{"compound": "Mg₃Cd₂ZnO₆", "space_group": "Amm2", "method": "rVV10", "minimum optical phonon frequency ω_min at the Γ point (imaginary modes negative) [1/cm]": -42.65}
{"compound": "Ti₂P₂TeSe", "space_group": "Imm2", "method": "r2SCAN meta-GGA", "minimum optical phonon frequency ω_min at the Γ point (imaginary modes negative) [1/cm]": 127.1}